Calculated properties

Formula	Functional	Remark	Result
Fm-3m NiSi2(111) on I4/mmm VNi3(112)	r2SCAN+rVV10	-	ideal work of separation (W_sep) 3.84 J m⁻²; shortest interatomic distance across the interface 2.13 Å; ΔΦ (film relative to the substrate) -0.580 eV
NbGa3(101) on a Cu6Sn5(100) substrate	r2SCAN+rVV10	-	ideal work of separation (W_sep) 2.33 J m⁻²; shortest interatomic distance across the interface 2.45 Å; ΔΦ (film relative to the substrate) -0.00402 eV
P63mc CdS(0001)A on R-3m Bi2Se3(0001)	r2SCAN+rVV10	-	ideal work of separation (W_sep) 0.370 J m⁻²; shortest interatomic distance across the interface 2.99 Å; interface dipole Δ 0.398 eV
Ag(100) on an IrP3(100) substrate	r2SCAN+rVV10	this method failed a lab check: work of separation	ideal work of separation (W_sep) 1.65 J m⁻²